First-principles data

gaseous AlMe(PH3), name: methyl(phosphine)aluminium by B2GP-PLYP-D3(BJ)//ωB97X-D3(BJ) (remark: not checked against measurements) → first vertical ionization energy 7.02 eV, adiabatic ionization energy 6.53 eV